At the HSE06 level, Mg2Al3InTe8 (space group Pm) shows a hole mass (harmonic mean over directions) of 0.509 m_e and an energy of mixing from MgAl2Te4 and MgIn2Te4 in the Ama2 structure of 5.194 meV/atom.
At the r2SCAN+D3(BJ)-ATM level, ordered FrBr0.4I0.6 (space group C2/m, no. 12) (remark: doubtful) shows a hole mass (harmonic mean over directions) of 1.864 m_e.
According to LDA, ordered PbSr0.5Ca0.5Te2 (space group P2/m, no. 10) has a hole mass (harmonic mean over directions) of 0.304 m_e.
According to r2SCAN+rVV10, a two-dimensional crystal of Pb2GeBr6 (space group P-31m, no. 162) (4 ML) has a hole mass (harmonic mean over directions) of 1.695 m_e.
At the SOGGA11 level, Sc2AsPO6 (space group R3m, no. 160) (remark: doubtful) shows a hole mass (harmonic mean over directions) of 7.342 m_e.
According to rVV10, a two-dimensional crystal of Sn2InSbTe5 (space group Cmc2_1, no. 36) (1 ML) has a hole mass (harmonic mean over directions) of 0.620 m_e.
At the r2SCAN+rVV10 level, LiVSe2 (space group R3m) shows a hole mass (harmonic mean over directions) of 1.256 m_e.
At the PBEsol level, ScInGaAlO6 (space group R3, no. 146) shows a hole mass (harmonic mean over directions) of 1.022 m_e, a shear modulus (Hill average) of 81.53 GPa, a Young's modulus (Hill average) of 205.7 GPa, a highest zone-centre vibration of the computed cell of 681.0 cm⁻¹, an energy of mixing from In2GaAlO6 and Sc2GaAlO6 in the R-3 structure of 6.946 meV/atom and a Poisson's ratio (Hill average) of 0.262.
At the LDA level, ordered In0.5Ga0.5S0.75Se0.25 (space group Cm, no. 8) shows a hole mass (harmonic mean over directions) of 0.314 m_e.
According to PBEsol+U, RbZnP (space group P6_3/mmc, no. 194) has a hole mass (harmonic mean over directions) of 0.193 m_e.
According to GLLB-SC, Ga2SiSe (space group I-42d, no. 122) has a hole mass (harmonic mean over directions) of 0.218 m_e.
At the PBEsol+D3 level, Al2Se2S3 (space group C2/m, no. 12) shows a hole mass (harmonic mean over directions) of 0.415 m_e.